Crystal, System, Functional, Remark, ¹⁷O quadrupolar coupling constant C_Q [MHz]
reduced-density amorphous InGaZnO₄ (ρ = 5.53 g cm⁻³), "O atom (bonded to 1 Ga and 3 Zn at 1.93 to 2.36 Å), non-defective cell, melt-quench realization 5", r²SCAN with semicore states, such values missed their lab check; a learned potential made the glass, 3.63